{"compound": "t-ZrO₂ (001) slab in vacuum (P42/nmc, 5 cation layers)", "system": "indexed on a 3.6 × 3.6 × 5.2 Å cell, bare", "method": "r2SCAN+rVV10", "remark": "this method missed its lab check", "change from the bulk in the spacing between cation layers 1 and 2 (counted from the surface, mean of both faces) [%]": 1.8, "change from the bulk in the spacing between cation layers 2 and 3 (counted from the surface, mean of both faces) [%]": 1.2}
{"compound": "a free-standing (101) film of 5 cation layers cut from tetragonal (P42/nmc) HfO2", "system": "indexed on a 3.6 × 3.6 × 5.2 Å cell, at +1.5% biaxial strain, bare", "method": "r2SCAN+rVV10", "remark": "this method missed its lab check; it may have no barrier to the lower form; only metastable", "change from the bulk in the spacing between cation layers 1 and 2 (counted from the surface, mean of both faces) [%]": -1.0, "change from the bulk in the spacing between cation layers 2 and 3 (counted from the surface, mean of both faces) [%]": -0.2}
{"compound": "isolated slab with 5 metal-atom layers built from bulk P21/c Hf₀.₅Zr₀.₅O₂ in the (1̄11) orientation", "system": "Hf and Zr in alternate planes, with 4 HF taken up on each face per 44 Å² cell", "method": "r2SCAN+rVV10", "remark": "not checked against measurements; sensitive to the arrangement of H", "change from the bulk in the spacing between cation layers 1 and 2 (counted from the face with the higher vacuum level) [%]": 0.6, "change from the bulk in the spacing between cation layers 2 and 3 (counted from the face with the higher vacuum level) [%]": 0.3, "change from the bulk in the spacing between cation layers 3 and 4 (counted from the face with the higher vacuum level) [%]": 0.3, "change from the bulk in the spacing between cation layers 4 and 5 (counted from the face with the higher vacuum level) [%]": 0.7}
{"compound": "6-cation-layer free-standing (0001) slab of hexagonal wurtzite ZnO (P63mc)", "system": "2×2 cell, with 2 × (NH2⁻ added on the positive face and H⁺ added on the negative face) per 36 Å² cell", "method": "r2SCAN+rVV10", "remark": "not checked against measurements", "change from the bulk in the spacing between cation layers 1 and 2 (counted from the polarization's positive face) [%]": 1.0, "change from the bulk in the spacing between cation layers 2 and 3 (counted from the polarization's positive face) [%]": 0.0, "change from the bulk in the spacing between cation layers 3 and 4 (counted from the polarization's positive face) [%]": 0.3, "change from the bulk in the spacing between cation layers 4 and 5 (counted from the polarization's positive face) [%]": 0.3, "change from the bulk in the spacing between cation layers 5 and 6 (counted from the polarization's positive face) [%]": 0.5}
{"compound": "free-standing α-Al₂O₃(101̄0) slab (corundum, R3̄c) with 12 cation layers", "system": "indexed on a 4.8 × 4.8 × 13.0 Å cell, with 9 H2O taken up on each face per 62 Å² cell", "method": "r2SCAN+rVV10", "remark": "not checked against measurements", "change from the bulk in the spacing between cation layers 1 and 2 (counted from the surface, mean of both faces) [%]": 2.7, "change from the bulk in the spacing between cation layers 2 and 3 (counted from the surface, mean of both faces) [%]": -1.4, "change from the bulk in the spacing between cation layers 3 and 4 (counted from the surface, mean of both faces) [%]": 0.9, "change from the bulk in the spacing between cation layers 4 and 5 (counted from the surface, mean of both faces) [%]": -0.5, "change from the bulk in the spacing between cation layers 5 and 6 (counted from the surface, mean of both faces) [%]": 0.3, "change from the bulk in the spacing between cation layers 6 and 7 (counted from the surface, mean of both faces) [%]": -0.2}
{"compound": "free-standing rutile (P42/mnm) TiO₂(001) slab with 10 cation layers", "system": "2×2 cell, with 4 NH3 taken up on each face per 84 Å² cell", "method": "r2SCAN+rVV10", "remark": "not checked against measurements", "change from the bulk in the spacing between cation layers 1 and 2 (counted from the surface, mean of both faces) [%]": -32.6, "change from the bulk in the spacing between cation layers 2 and 3 (counted from the surface, mean of both faces) [%]": 28.9, "change from the bulk in the spacing between cation layers 3 and 4 (counted from the surface, mean of both faces) [%]": -22.2, "change from the bulk in the spacing between cation layers 4 and 5 (counted from the surface, mean of both faces) [%]": 21.6, "change from the bulk in the spacing between cation layers 5 and 6 (counted from the surface, mean of both faces) [%]": -19.5}